Calculated properties

| Formula | System | Theory | Remark | V_rel (q = 0) [Å³] | Formation energy sensitivity to equibiaxial tensile strain in the (001) plane for the defect with charge 0, ∂E_form/∂ε [meV/%] | Formation energy change per unit tensile strain under [100] uniaxial stress, defect charge 0 [meV/%] |
|---|---|---|---|---|---|---|
| β-Si₃N₄ | Si–Si defect pair (Si(N)–Si(N)), in its lowest form at each charge | HSE06 | not checked against measurements | 32.1 | -1179 | -340 |